With DFT-r2SCAN, we obtain for Ca5N2S2 (C2/m) a valence-band separation E_v1 − E_v2 of 0.09 eV. With DFT-r2SCAN, we obtain for Ba2CaPd4Sn3 (P-4m2) a number of 5p electrons per tin atom in filled states of 3.2 and a mean energy of the filled tin 5p states measured from the Fermi level of -2.33 eV. Calculations on HfZrFeNi intermetallic (F-43m) with DFT-r2SCAN yield a volume-normalised absorption cross-section of a small spherical particle in water over 400–700 nm of 15 μm²/μm³ and a volume-normalised absorption cross-section of a small spherical particle in water over 700–1350 nm of 6.7 μm²/μm³. With DFT-r2SCAN, we obtain for AgCrSnS4 (silver chromium tin sulfide) (Imma) a ratio of bulk modulus to shear modulus of 2.54, a longitudinal acoustic velocity of 5.06 km s⁻¹, a speed of sound (transverse waves) of 2.57 km s⁻¹, a mean sound velocity v_m of 2.88 km s⁻¹, a Debye temperature of 313 K and a minimum lattice thermal conductivity κ_min of 0.76 W/(m K). Calculations on Au3SnSb3 (gold tin antimonide) (P-1) with r²SCAN+rVV10 yield a PDOS(E_F) of gold 5d orbitals per eV per atom of Au of 0.10, a PDOS(E_F) of tin 5s orbitals per eV per atom of Sn of 0.077, a PDOS(E_F) of tin 5p orbitals per eV per atom of Sn of 0.33, a PDOS(E_F) of antimony 5s orbitals per eV per atom of Sb of 0.045 and a PDOS(E_F) of antimony 5p orbitals per eV per atom of Sb of 0.52. Calculations on La2IrAgAu intermetallic (P4/nmm) with DFT-r2SCAN yield a PDOS(E_F) of lanthanum 5d orbitals per eV per atom of La of 0.73, a PDOS(E_F) of lanthanum 4f orbitals per eV per atom of La of 0.073, a PDOS(E_F) of iridium 5d orbitals per eV per atom of Ir of 0.14, a PDOS(E_F) of silver 4d orbitals per eV per atom of Ag of 0.047 and a PDOS(E_F) of gold 5d orbitals per eV per atom of Au of 0.067. With DFT-r2SCAN, we obtain for MgZrZn6 intermetallic (Amm2) a volume-normalised absorption cross-section of a small spherical particle in water over 400–700 nm of 12 μm²/μm³ and a volume-normalised absorption cross-section of a small spherical particle in water over 700–1350 nm of 4.7 μm²/μm³. Calculations on Na2BaNb2O7 (sodium barium niobium oxide) (Imm2) with r²SCAN shifted to the HSE06 gap yield a photon energy at which the direct absorption coefficient reaches 1 μm⁻¹ of 4.53 eV, a calculated optical absorption onset relative to E_g of 0.66 eV, a photon energy at which the direct absorption coefficient reaches 10 μm⁻¹ of 5.15 eV, an absorption coefficient at 589 nm from direct transitions of 0.00 per μm and an ideal PCE at 0.5 μm absorber thickness (direct transitions only) of 0.0 %.